Crystal	Symmetry	Functional	Remark	Total magnetic moment per atom [Bohr magnetons per atom]
Ag2CdSnSe4	P-42m	r2SCAN meta-GGA	-	0.00
La$_5$Ni$_2$As	I4/mcm, No. 140	r2SCAN meta-GGA	-	0.00
Ti$_7$Ge	Pnma, No. 62	r2SCAN meta-GGA	the magnetic order is undecided	0.08
Mn5Si3-type Cr$_5$Si$_3$	-	r2SCAN meta-GGA	-	0.34
BaCaSn2Sb4	Pm	r2SCAN meta-GGA	-	0.00
Sr3Y2Sb4	Pnma	r2SCAN meta-GGA	-	0.00
La$_2$PdAg$_2$Bi$_4$	P4/nmm, No. 129	r2SCAN+rVV10	-	0.00
Rh$_2$FeAl	P4/mmm, No. 123	r2SCAN meta-GGA	-	1.12